First-principles data

Task: estimate the PET-OMat-S (machine-learned potential) result for MgP2W2O10 (space group P1).
Answer: lowest ω_opt(Γ) (< 0 if imaginary) 80.75 1/cm

Task: estimate the PBE+D3(BJ) result for WMoSe4 (space group Pmma) (+1% (001) biaxial strain).
Answer: lowest ω_opt(Γ) (< 0 if imaginary) 25.14 1/cm

Q: What does GFN1-xTB (tight binding) give for SiGe9 (space group Imm2)?
A: The lowest ω_opt(Γ) (< 0 if imaginary) is 55.52 1/cm.

Task: estimate the PET-OMat-S (machine-learned potential) result for RhNiCuAl3 (space group Amm2).
Answer: lowest ω_opt(Γ) (< 0 if imaginary) 69.07 1/cm

Task: estimate the PBE result for Zn3SeTe2 (space group P63mc).
Answer: lowest ω_opt(Γ) (< 0 if imaginary) 30.85 1/cm

Task: estimate the LDA result for Li5TaO5 (space group C2/m).
Answer: lowest ω_opt(Γ) (< 0 if imaginary) 117.6 1/cm

Task: estimate the LDA result for CdZnSSe (space group P3m1) (-2.25% biaxial strain in (0001), no Poisson relaxation).
Answer: lowest ω_opt(Γ) (< 0 if imaginary) 38.85 1/cm

Q: What does SevenNet-l3i5 (machine-learned potential) give for WMoN2 (space group P-3m1)?
A: The lowest ω_opt(Γ) (< 0 if imaginary) is -101.6 1/cm.

Q: What does MACE-MPA-0 (machine-learned potential) give for YGaN2 (space group P3m1)?
A: The lowest ω_opt(Γ) (< 0 if imaginary) is 122.3 1/cm.

Task: estimate the PBEsol result for Li2SeO4 (space group Cmcm).
Answer: lowest ω_opt(Γ) (< 0 if imaginary) 75.98 1/cm, ε_∞ (isotropic average) 2.951 and long-wavelength index of refraction (isotropic average) 1.718

Task: estimate the PBEsol result for zinc-blende CdO (+1.5% biaxial strain in (001), no Poisson relaxation).
Answer: lowest ω_opt(Γ) (< 0 if imaginary) 311.2 1/cm

Q: What does PBEsol give for K2SiO3 (space group Cmc21)?
A: The lowest ω_opt(Γ) (< 0 if imaginary) is 72.57 1/cm, the ε_∞ (isotropic average) is 2.497 and the long-wavelength index of refraction (isotropic average) is 1.580.
Experimentally, K2SiO3 (phase not stated) has a refractive index of 1.52 (at 589 nm, least principal value, 298 K).

Q: What does MACE-MPA-0 (machine-learned potential) give for Tl2InGaSe4 (space group I-42m)?
A: The lowest ω_opt(Γ) (< 0 if imaginary) is -27.96 1/cm.

Q: What does PBEsol give for Na3Cl2Br (space group P-6m2) (+3% (0001) biaxial strain)?
A: The lowest ω_opt(Γ) (< 0 if imaginary) is 51.88 1/cm and the ε_∞ (isotropic average) is 2.640.

Task: estimate the LDA result for CdCl2-type NiCl2.
Answer: lowest ω_opt(Γ) (< 0 if imaginary) 185.5 1/cm

Q: What does LDA give for Sn2GeC (space group P3m1)?
A: The lowest ω_opt(Γ) (< 0 if imaginary) is 42.79 1/cm.

Task: estimate the PET-MAD-S 1.6 (machine-learned potential) result for WMo2N3 (space group C2/m).
Answer: lowest ω_opt(Γ) (< 0 if imaginary) 105.7 1/cm

Q: What does GFN1-xTB (tight binding) give for VN (space group P63/mmc)?
A: The lowest ω_opt(Γ) (< 0 if imaginary) is 192.3 1/cm.

Q: What does PET-OMat-S (machine-learned potential) give for Ni2GaAl (space group Fm-3m)?
A: The lowest ω_opt(Γ) (< 0 if imaginary) is 151.6 1/cm.

Task: estimate the SevenNet-0 (machine-learned potential) result for Zr3CrN4 (space group Pm-3m).
Answer: lowest ω_opt(Γ) (< 0 if imaginary) -131.4 1/cm

Q: What does r2SCAN give for Ba2ZrTiO6 (space group Fm-3m) (+1.6% biaxial strain in the (110) plane)?
A: The lowest ω_opt(Γ) (< 0 if imaginary) is -96.35 1/cm, the ε_∞ (isotropic average) is 5.146 and the long-wavelength index of refraction (isotropic average) is 2.268.

Task: estimate the PBEsol result for IrAl3 (space group Pm-3m).
Answer: lowest ω_opt(Γ) (< 0 if imaginary) 135.4 1/cm

Task: estimate the PET-OMat-S (machine-learned potential) result for Hg2SnS3 (space group P-3m1).
Answer: lowest ω_opt(Γ) (< 0 if imaginary) -65.88 1/cm

Q: What does r2SCAN give for a sheet of YZrCl2?
A: The lowest ω_opt(Γ) (< 0 if imaginary) is 77.80 1/cm.

Task: estimate the GFN1-xTB (tight binding) result for c-TiS2 (pressure: 4 GPa).
Answer: lowest ω_opt(Γ) (< 0 if imaginary) 57.45 1/cm

Task: estimate the revPBE+D3 result for Ga2TeSe (space group R3m) (+2.25% uniaxial strain along [1-100]).
Answer: lowest ω_opt(Γ) (< 0 if imaginary) 48.91 1/cm

Task: estimate the PET-OMat-S (machine-learned potential) result for FeSi (space group P213) (on the lattice of OsSi).
Answer: lowest ω_opt(Γ) (< 0 if imaginary) 152.7 1/cm

Q: What does PBEsol give for Mg2ZnO3 (space group P-3m1) (-2.4% biaxial strain in (0001), no Poisson relaxation)?
A: The lowest ω_opt(Γ) (< 0 if imaginary) is 153.3 1/cm, the ε_∞ (isotropic average) is 3.631, the long-wavelength index of refraction (isotropic average) is 1.906 and the extraordinary minus ordinary refractive index is -0.005.

Q: What does PBEsol+D3 give for NaLuS2 (space group R-3m) (shear strain of +2.4% between the [1-100] and [11-20] directions)?
A: The lowest ω_opt(Γ) (< 0 if imaginary) is 140.1 1/cm.

Q: What does LDA give for SrPbSe2 (space group R-3m) (lattice fixed to that of CaPbSe2)?
A: The lowest ω_opt(Γ) (< 0 if imaginary) is 80.16 1/cm.

Q: What does PET-MAD-S 1.6 (machine-learned potential) give for Cu4S2SeTe (space group P3m1)?
A: The lowest ω_opt(Γ) (< 0 if imaginary) is 34.52 1/cm.

Q: What does LDA give for Na3OCl (space group Pm-3m) (+2% (001) biaxial strain)?
A: The lowest ω_opt(Γ) (< 0 if imaginary) is 65.30 1/cm, the ε_∞ (isotropic average) is 2.976, the long-wavelength index of refraction (isotropic average) is 1.725 and the extraordinary minus ordinary refractive index is -0.006.